First-principles data

When BaHgO2 in P6322, #182 is calculated with r²SCAN+rVV10, the density ρ is 7.40 g/cm3, the formation energy with respect to competing phases is 28 meV/atom and the E_coh is 3.93 eV/atom.